At the RPBE ΔSCF on r2SCAN+rVV10 geometries level, a C atom (bonded to 3 C and Ru) of intact adsorbed Ru(EtCp)2 on bare Cu(100) (coverage 0.99 per nm²) (remark: not checked against measurements; partly dissociated, with a bond stretched by over 18%) shows a core-level C 1s binding-energy shift (relative to C bonded to 3 C and Ru in gaseous Ru(EtCp)2, after adding the adsorbate-free surface's work function) of -0.64 eV.
According to HSE06 ΔSCF on r2SCAN+rVV10 geometries, a C atom (bonded to H, 2 C and Ru; one of 7 alike) of intact adsorbed Ru(EtCp)2 on clean AlN(10-10) (adsorbate coverage of 0.59 per nm²) (remark: not checked against measurements; partly dissociated, with a bond stretched by over 18%) has a core-level C 1s binding-energy shift (relative to C bonded to H, 2 C and Ru in gaseous Ru(EtCp)2, a mean over 7 such atoms) of -0.50 eV.